CsYIn₂Br₆ (R3), neutral Y-on-In antisite defect (site 2 of 2), supercell size: 30 atoms / r2SCAN meta-GGA / net μ_spin per cell 2 μB / largest local spin magnetic moment μ_spin 0.504 μB
GaAl₅N₆ (P3m1), neutral N vacancy (site 2 of 6), supercell size: 48 atoms / HSEsol (remark: doubtful) / net μ_spin per cell 0.500 μB / largest local spin magnetic moment μ_spin 0.039 μB
Ag2HgBr4 (I-42m), Se substituting for Br, 1 in 20 / DFT-LDA / net μ_spin per cell 0.999 μB / largest local spin magnetic moment μ_spin 0.453 μB
Y₂H₂ClI₃ (P3m1), neutral Y vacancy (site 1 of 2), supercell size: 32 atoms / r2SCAN+D3(BJ) (remark: doubtful: the moment doesn't fit the electron count, so bands are partly filled on this k-mesh) / net μ_spin per cell 2.556 μB / largest local spin magnetic moment μ_spin 0.245 μB
Ag2ZnSnS4 (I-42m), Br substituting for S, 1 in 16 / GGA-PBEsol (remark: doubtful) / net μ_spin per cell 0.145 μB / largest local spin magnetic moment μ_spin 0.024 μB
In₃Ga₅P₆As₂ (R3m), neutral In vacancy (site 2 of 3), supercell size: 48 atoms / MS-PBEl (remark: doubtful) / net μ_spin per cell 1 μB
Ba2Ag2SeTeF2 (P4mm), neutral H interstitial, 32-atom cell / GGA-PBEsol / net μ_spin per cell 0.926 μB / largest local spin magnetic moment μ_spin 0.183 μB
MgScInS₄ (Imma), substitutional Sb on the S site (next to 1 In, 2 Mg and 1 Sc), on 1 of 16 sublattice sites / r2SCAN+D3(BJ) (remark: doubtful) / net μ_spin per cell 0.321 μB / largest local spin magnetic moment μ_spin 0.109 μB
MgCN₂ (R3̄m), substitutional Pd on the Mg site, on 1 of 16 sublattice sites / mBJ / net μ_spin per cell 2 μB / largest local spin magnetic moment μ_spin 1.312 μB
Ba₆ZrS₈ (Fm3̄m), neutral S vacancy (5-fold site), supercell size: 30 atoms / r2SCAN+D3(BJ)-ATM (remark: doubtful: the moment doesn't fit the electron count, so bands are partly filled on this k-mesh) / net μ_spin per cell 1.38 μB / largest local spin magnetic moment μ_spin 0.137 μB
Sr3V2O8 (R-3m), Lu substituting for Sr (10-fold site), 1 in 6 / MS0 / net μ_spin per cell 1 μB / largest local spin magnetic moment μ_spin 0.941 μB
LaAgInGa (F4̄3m), substitutional Cd on the In site, x_Cd = 25% / r2SCAN meta-GGA (remark: doubtful) / net μ_spin per cell 0.391 μB / largest local spin magnetic moment μ_spin 0.022 μB
Fr₄ZnP₂ (R3̄m), substitutional Si on the P site, on 1 of 8 sublattice sites / GGA-PBEsol / net μ_spin per cell 1 μB / largest local spin magnetic moment μ_spin 0.209 μB
MgCd₂Te₃ (P3m1), substitutional Sb on the Te site (site 5 of 6), on 1 of 18 sublattice sites / GGA-PBEsol (remark: doubtful) / net μ_spin per cell 0.405 μB / largest local spin magnetic moment μ_spin 0.076 μB
tetragonal CaWO₄, substitutional Sc on the W site, on 1 of 8 sublattice sites / GGA-PBEsol / net μ_spin per cell 3 μB / largest local spin magnetic moment μ_spin 0.519 μB
Na2MnSnSe4 (I-4), neutral Sn vacancy, 32-atom cell / GGA-PBEsol / net μ_spin per cell 0.000 μB / largest local spin magnetic moment μ_spin 3.410 μB
HgGeF₆ (R3̄), substitutional S on the F site, on 1 of 24 sublattice sites / r2SCAN meta-GGA / net μ_spin per cell 1 μB / largest local spin magnetic moment μ_spin 0.671 μB
Mg₂Cd₄S₃Se₃ (P2/m), neutral interstitial F atom, supercell size: 24 atoms / mBJ / net μ_spin per cell 1 μB / largest local spin magnetic moment μ_spin 0.366 μB
Sc₂Ni₂O₇ (Fd3̄m), substitutional Co on the Ni site, on 1 of 8 sublattice sites / GGA-PBEsol / net μ_spin per cell 1 μB / largest local spin magnetic moment μ_spin 0.759 μB
calcium titanate-type MgAl₂O₄, substitutional C on the O site (next to 3 Al), x_C = 4.17% / BLYP / net μ_spin per cell 2 μB / largest local spin magnetic moment μ_spin 1.108 μB
RbLiTeCl₆ (P312), neutral Rb interstitial, supercell size: 27 atoms / GGA-PBEsol / net μ_spin per cell 1 μB / largest local spin magnetic moment μ_spin 0.126 μB
Mg₂Cd₂STe₃ (P1), substitutional Bi on the Te site (next to 3 Cd and 1 Mg), on 1 of 12 sublattice sites / rVV10 (remark: doubtful) / net μ_spin per cell 0.499 μB / largest local spin magnetic moment μ_spin 0.118 μB
Fe2CoGe (F-43m), Ru substituting for Ge, 1 in 8 / r2SCAN meta-GGA (remark: doubtful) / net μ_spin per cell 50.07 μB
ScVO₄ (C2/c), substitutional In on the vanadium site, on 1 of 4 sublattice sites / r2SCAN+D3(BJ)-ATM / net μ_spin per cell 2 μB / largest local spin magnetic moment μ_spin 0.641 μB
LiAgAl2Se4 (I-42m), neutral Al vacancy, 40-atom cell / GGA-PBEsol (remark: doubtful: the moment doesn't fit the electron count, so bands are partly filled on this k-mesh) / net μ_spin per cell 0.582 μB / largest local spin magnetic moment μ_spin 0.046 μB
In₇P₃As₄ (R3), substitutional Si on the P site, on 1 of 6 sublattice sites / HISS (remark: doubtful) / net μ_spin per cell 0.250 μB / largest local spin magnetic moment μ_spin 0.048 μB
BiAs2S4 (P1), Te substituting for As (site 4 of 4), 1 in 8 / r2SCAN+D3(BJ)-ATM / net μ_spin per cell 1 μB / largest local spin magnetic moment μ_spin 0.248 μB
corundum-type In2O3 (R-3c), Re substituting for In, 1 in 16 / mBEEF (remark: doubtful: the moment doesn't fit the electron count, so bands are partly filled on this k-mesh) / net μ_spin per cell 2.965 μB / largest local spin magnetic moment μ_spin 2.420 μB
AgAlSSe (I2₁2₁2₁), substitutional Mg on the Al site, on 1 of 8 sublattice sites / GGA-PBEsol (remark: doubtful) / net μ_spin per cell 0.330 μB / largest local spin magnetic moment μ_spin 0.046 μB
AgNCO (P21/m), As substituting for C, 1 in 8 / v2-sregTM / net μ_spin per cell 1 μB / largest local spin magnetic moment μ_spin 0.274 μB
Li₂SrSe₂ (P3̄m1), neutral Sr interstitial, supercell size: 30 atoms / GGA-PBEsol (remark: doubtful) / net μ_spin per cell 0.300 μB / largest local spin magnetic moment μ_spin 0.019 μB
Cs3YF6 (P-1), Se substituting for F (site 1 of 3), 1 in 18 / MS-PBEl / net μ_spin per cell 0.999 μB / largest local spin magnetic moment μ_spin 0.525 μB